an isolated HfO2(110) slab of 5 cation layers cleaved from the bulk polar orthorhombic Pmn21 phase (reference cell for hkl: 3.4 × 5.1 × 3.8 Å, O → NH substitutions per face: 2 per 47 Å²) was studied in r2SCAN+rVV10 (remark: not checked against measurements; sensitive to the arrangement of H; the k-mesh can miss a band edge), where its E_vac − E_CBM(bulk) averaged over both faces equals 1.96 eV.

Within r2SCAN+rVV10, a free-standing (001) film of 6 cation layers cut from monoclinic (P21/c) Hf0.5Zr0.5O2 (Hf and Zr in alternate planes, with 4 H2O taken up on each face per 27 Å² cell) (remark: not checked against measurements; some molecules are loosely bound and turn easily; sensitive to the arrangement of H; the k-mesh can miss a band edge) is found to have a χ (from bulk CBM, face with higher E_vac) of 2.44 eV and an E_vac − E_CBM(bulk) at the face with the lower vacuum level of 1.01 eV.